| compound | space group | case | functional | result |
|---|---|---|---|---|
| MgPb<sub>2</sub>S<sub>2</sub>Se | P3m1 | - | PET-MAD-S 1.6 (machine-learned potential) | lowest Γ-point phonon frequency excluding acoustic modes (imaginary reported as negative) 44.15 1/cm |
| GeSi3O8 | Immm | at 2 GPa | rigid-ion Morse (force field) | lowest Γ-point phonon frequency excluding acoustic modes (imaginary reported as negative) 201.4 1/cm |
| CdCl2-type Cl<sub>2</sub>Mg | - | - | PBE+D3(BJ) | lowest Γ-point phonon frequency excluding acoustic modes (imaginary reported as negative) 156.9 1/cm; mean electronic dielectric constant ε<sub>∞</sub> 2.871 |
| rammelsbergite (As<sub>2</sub>Ni) | Pnnm | uniaxially strained by +1.2% along [010] | DFT (PBEsol) | lowest Γ-point phonon frequency excluding acoustic modes (imaginary reported as negative) 117.0 1/cm |
| C15 Mo<sub>2</sub>Zr | Fd-3m | (001) plane strained biaxially by +0.8% | r2SCAN meta-GGA | lowest Γ-point phonon frequency excluding acoustic modes (imaginary reported as negative) 167.8 1/cm |
| Mg2STe | P3m1 | +1% biaxial strain in the (11-20) plane | DFT (PBEsol) | lowest Γ-point phonon frequency excluding acoustic modes (imaginary reported as negative) 59.59 1/cm |
| AlGaN<sub>2</sub> | P3m1 | - | DFT (PBE) | lowest Γ-point phonon frequency excluding acoustic modes (imaginary reported as negative) 181.9 1/cm |
| Ge9Si | Imm2 | - | PET-OMat-S (machine-learned potential) | lowest Γ-point phonon frequency excluding acoustic modes (imaginary reported as negative) 65.65 1/cm |